compound; space group; case; method; result
LaAg2Al2; Cmme; Li substituting for Ag (4-fold site), 1 in 12; r2SCAN meta-GGA; "unit cell dimension a 6.290 Å; length of lattice vector b 6.330 Å; cell length c 10.74 Å; average distance from the dopant site to its 4 nearest neighbors 2.681 Å; relative change in mean atomic volume 0.113 %"
Cd2Sn2AsSb3; C2; point defect Al_Cd, 1 in 8; r2SCAN meta-GGA; "unit cell dimension a 14.20 Å; length of lattice vector b 6.466 Å; cell length c 6.447 Å; average distance from the dopant site to its 4 nearest neighbors 2.664 Å; relative change in mean atomic volume -0.426 %"
NbNi5; F-43m; point defect Au_Ni (16-fold site), 20% Au; r2SCAN meta-GGA; "unit cell dimension a 6.682 Å; average distance from the dopant site to its 16 nearest neighbors 2.801 Å; relative change in mean atomic volume 7.188 %"
ZnSiO3; Ibam; vanadium substitutional on zinc, 1 in 8; DFT (PBEsol); "unit cell dimension a 9.377 Å; length of lattice vector b 10.81 Å; cell length c 5.524 Å; average distance from the dopant site to its 4 nearest neighbors 1.984 Å; relative change in mean atomic volume 0.052 %"